Simulation summary

A freestanding 0.95 nm (111) film of gold (Au) (Fm-3m, #225) (4 atomic layers) was studied in r2SCAN (remark: not checked against measurements), where its energy per atom relative to the bulk crystal at 0 K equals 0.202 eV/atom and its excess energy per unit nominal surface area at 0 K equals 0.88 J m⁻². Within PBEsol on rescaled r²SCAN geometries, a freestanding 1.78 nm (111) film of iridium (Ir) (Fm-3m, #225) (8 atomic layers) (remark: not checked against measurements) is found to have an energy per atom relative to the bulk crystal at 0 K of 0.264 eV/atom and an excess energy per unit nominal surface area at 0 K of 2.66 J m⁻². Within r2SCAN, a free-standing 0.82 nm diameter [110] nanowire of WSi2 (I4/mmm) (18 atoms per repeat, as W6Si12) (remark: not checked against measurements; partly reconstructed from the ideal cut) is found to have an energy per atom relative to the bulk crystal at 0 K of 0.874 eV/atom and an excess energy per unit nominal surface area at 0 K of 2.15 J m⁻². Within RPBE on rescaled r²SCAN geometries, a freestanding 0.68 nm (110) film of molybdenum disilicide (MoSi2) (I4/mmm, #139) (3 atomic layers) (remark: not checked against measurements) is found to have an energy per atom relative to the bulk crystal at 0 K of 0.499 eV/atom and an excess energy per unit nominal surface area at 0 K of 2.00 J m⁻². Within PBEsol on rescaled r²SCAN geometries, a freestanding 2.41 nm (100) film of cobalt monosilicide (CoSi) (P2_13, #198) (44 atomic layers, both faces Co/Si-terminated and cut 0.87 Å above the next Co/Si layer) (remark: not checked against measurements) is found to have an energy per atom relative to the bulk crystal at 0 K of 0.125 eV/atom and an excess energy per unit nominal surface area at 0 K of 2.30 J m⁻². A freestanding [0001]-oriented nanowire, 1 nm in diameter, of osmium (Os) (P6_3/mmc, #194) (24 atoms per repeat) was studied in RPBE on rescaled r²SCAN geometries (remark: not checked against measurements), where its energy per atom relative to the bulk crystal at 0 K equals 1.307 eV/atom and its excess energy per unit nominal surface area at 0 K equals 3.65 J m⁻². A freestanding [100]-oriented nanowire, 0.65 nm in diameter, of tantalum metal (Ta) (Im-3m, #229) (6 atoms per repeat) was studied in PBEsol on rescaled r²SCAN geometries (remark: not checked against measurements), where its energy per atom relative to the bulk crystal at 0 K equals 1.887 eV/atom and its excess energy per unit nominal surface area at 0 K equals 2.74 J m⁻². Within RPBE on rescaled r²SCAN geometries, a freestanding [100]-oriented nanowire, 0.6 nm in diameter, of tantalum phosphide (TaP) (I4_1md, #109) (6 atoms per repeat, as Ta3P3) (remark: not checked against measurements) is found to have an energy per atom relative to the bulk crystal at 0 K of 1.048 eV/atom and an excess energy per unit nominal surface area at 0 K of 1.58 J m⁻². Within RPBE on rescaled PBEsol geometries, a freestanding 0.2 nm (111) film of cobalt (Co) (Fm-3m, #225) (1 atomic layer) (remark: not checked against measurements) is found to have an energy per atom relative to the bulk crystal at 0 K of 1.372 eV/atom and an excess energy per unit nominal surface area at 0 K of 2.01 J m⁻². A freestanding 0.67 nm (010) film of nickel monosilicide (NiSi) (Pnma, #62) (4 atomic layers) was studied in RPBE on rescaled r²SCAN geometries (remark: not checked against measurements), where its energy per atom relative to the bulk crystal at 0 K equals 0.378 eV/atom and its excess energy per unit nominal surface area at 0 K equals 1.65 J m⁻². Within PBEsol on rescaled r²SCAN geometries, a freestanding 0.61 nm (001) film of titanium aluminide (TiAl) (P4/mmm, #123) (indices of the four-atom cell, 3 atomic layers, both faces Al-terminated) (remark: not checked against measurements) is found to have an energy ΔE above the bulk crystal at T = 0 K with Al metal as the reservoir for atoms in excess of stoichiometry of 0.449 eV/atom and a nominal-area surface energy γ (0 K, excess atoms at the chemical potential of bulk Al metal) of 1.38 J m⁻². A freestanding [0001]-oriented nanowire, 0.62 nm in diameter, of tantalum mononitride (TaN) (P-6m2, #187) (8 atoms per repeat, as Ta4N4) was studied in RPBE on rescaled r²SCAN geometries (remark: not checked against measurements; partly reconstructed from the ideal cut), where its energy per atom relative to the bulk crystal at 0 K equals 0.915 eV/atom and its excess energy per unit nominal surface area at 0 K equals 2.06 J m⁻². A free-standing 1.25 nm diameter [100] nanowire of NbAs (I41md) (24 atoms per repeat, as Nb12As12) was studied in PBEsol on rescaled r²SCAN geometries (remark: not checked against measurements; partly reconstructed from the ideal cut), where its energy per atom relative to the bulk crystal at 0 K equals 0.641 eV/atom and its excess energy per unit nominal surface area at 0 K equals 1.84 J m⁻². Within r2SCAN, a freestanding [100]-oriented nanowire, 1.06 nm in diameter, of elemental silver (Ag) (Fm-3m, #225) (21 atoms per repeat) (remark: not checked against measurements) is found to have an energy per atom relative to the bulk crystal at 0 K of 0.459 eV/atom and an excess energy per unit nominal surface area at 0 K of 1.13 J m⁻². A free-standing 0.45 nm diameter [100] nanowire of CoAl (Pm-3m) (4 atoms per repeat, as Al2Co2) was studied in RPBE on rescaled PBEsol geometries (remark: not checked against measurements), where its energy per atom relative to the bulk crystal at 0 K equals 1.518 eV/atom and its excess energy per unit nominal surface area at 0 K equals 2.35 J m⁻². A freestanding [100]-oriented nanowire, 0.85 nm in diameter, of cobalt disilicide (CoSi2) (Fm-3m, #225) (24 atoms per repeat, as Co8Si16) was studied in r2SCAN (remark: not checked against measurements; magnetic here, unlike the bulk, perhaps spuriously), where its energy per atom relative to the bulk crystal at 0 K equals 0.811 eV/atom and its excess energy per unit nominal surface area at 0 K equals 2.20 J m⁻². A free-standing 0.59 nm diameter [0001] nanowire of MoP (P-6m2) (6 atoms per repeat, as Mo3P3) was studied in r2SCAN (remark: not checked against measurements), where its energy per atom relative to the bulk crystal at 0 K equals 1.140 eV/atom and its excess energy per unit nominal surface area at 0 K equals 1.86 J m⁻². Within r2SCAN, a freestanding [100]-oriented nanowire, 1.03 nm in diameter, of aluminum (Al) (Fm-3m, #225) (21 atoms per repeat) (remark: not checked against measurements) is found to have an energy per atom relative to the bulk crystal at 0 K of 0.486 eV/atom and an excess energy per unit nominal surface area at 0 K of 1.26 J m⁻². A freestanding [010]-oriented nanowire, 0.75 nm in diameter, of rhodium silicide (RhSi) (Pnma, #62) (10 atoms per repeat, as Rh5Si5) was studied in r2SCAN (remark: not checked against measurements; magnetic here, unlike the bulk, perhaps spuriously), where its energy per atom relative to the bulk crystal at 0 K equals 1.070 eV/atom and its excess energy per unit nominal surface area at 0 K equals 2.35 J m⁻². Within RPBE on rescaled r²SCAN geometries, a freestanding [100]-oriented nanowire, 1.27 nm in diameter, of tungsten (W) (Im-3m, #229) (25 atoms per repeat) (remark: not checked against measurements) is found to have an energy per atom relative to the bulk crystal at 0 K of 1.063 eV/atom and an excess energy per unit nominal surface area at 0 K of 3.32 J m⁻². A freestanding 1.7 nm (100) film of copper dialuminide (CuAl2) (I4/mcm, #140) (17 atomic layers, both faces Al-terminated and cut 1.09 Å above the next Al layer) was studied in RPBE on rescaled r²SCAN geometries (remark: not checked against measurements), where its energy ΔE above the bulk crystal at T = 0 K with Al metal as the reservoir for atoms in excess of stoichiometry equals 0.117 eV/atom and its nominal-area surface energy γ (0 K, excess atoms at the chemical potential of bulk Al metal) equals 1.07 J m⁻². Within r2SCAN, a free-standing 0.43 nm diameter [111] nanowire of RuSi (Pm-3m) (6 atoms per repeat, as Ru3Si3) (remark: not checked against measurements; magnetic here, unlike the bulk, perhaps spuriously) is found to have an energy per atom relative to the bulk crystal at 0 K of 1.718 eV/atom and an excess energy per unit nominal surface area at 0 K of 2.40 J m⁻². A freestanding [110]-oriented nanowire, 0.63 nm in diameter, of nickel disilicide (NiSi2) (Fm-3m, #225) (9 atoms per repeat, as Ni3Si6) was studied in r2SCAN (remark: not checked against measurements), where its energy per atom relative to the bulk crystal at 0 K equals 0.878 eV/atom and its excess energy per unit nominal surface area at 0 K equals 1.69 J m⁻². Within RPBE on rescaled r²SCAN geometries, a freestanding [110]-oriented nanowire, 1.52 nm in diameter, of ruthenium aluminide (RuAl) (Pm-3m, #221) (58 atoms per repeat, as Al29Ru29) (remark: not checked against measurements) is found to have an energy per atom relative to the bulk crystal at 0 K of 0.528 eV/atom and an excess energy per unit nominal surface area at 0 K of 2.37 J m⁻².